Calculated properties

Within PBEsol, θ-tantalum(III) nitride [P6̄m2, no. 187] (+1.5% axial strain in the [0001] direction) is found to have a D(E) averaged from about 0.2 eV below to about 0.2 eV above E_F of 0.034 states/eV per atom, a strain energy per atom of 5.836 meV atom⁻¹ and an applied uniaxial stress (σ > 0 for tension) of 11.58 GPa.
Ti₂Cd [I4/mmm, no. 139] (biaxially strained by +0.8% in the (001) plane) was studied in PW91, where its D(E) averaged from about 0.2 eV below to about 0.2 eV above E_F equals 0.668 states/eV per atom and its Fermi-surface average of v_F equals 2.759 10⁵ m/s.
Within PBEsol, ZrTiC [R3m, no. 160] is found to have a D(E) averaged from about 0.2 eV below to about 0.2 eV above E_F of 0.530 states/eV per atom, a Fermi-surface average of v_F of 3.292 10⁵ m/s, a polycrystalline shear modulus in the Voigt-Reuss-Hill approximation of 79.81 GPa, an E_Hill of 199.8 GPa, a C11 of 293.7 GPa and a C12 of 71.02 GPa.
AgCuAl₂ [P3m1, no. 156] was studied in optB88-vdW (remark: doubtful), where its D(E) averaged from about 0.2 eV below to about 0.2 eV above E_F equals 0.275 states/eV per atom.